First-principles data

We ran RPBE on rescaled rev-vdW-DF2 geometries on O outdiffusion at Rh(211) (stepped surface) (O overlayer of areal density 9.9 nm⁻² (7 atoms per cell), most weakly held atom rising from its optimal site 2.15 to 4.3 Å beneath the surface to its optimal site no more than 2.15 Å beneath it, remainder left adsorbed) (remark: not checked against measurements; a whole plane shifted sideways, so it may depend on the slab's size; a lower route may have been missed; not the effective barrier, as the route passes a lower minimum that would trap the atom) and found that its saddle-point energy relative to the initial site, ZPE not included is 1.57 eV.

We ran rev-vdW-DF2 on inward transport of F at the Si-terminated hexagonal MoSi2(10-11) surface (1.4 F nm⁻², initial state: lowest-energy site ≤ 2.15 Å deep, final state: lowest-energy site 2.15–4.3 Å deep) (remark: not checked against measurements; the saddle leads to a state with a displaced host atom; not the effective barrier, as the route passes a lower minimum that would trap the atom) and found that its saddle-point energy relative to the initial site, ZPE not included is 0.71 eV.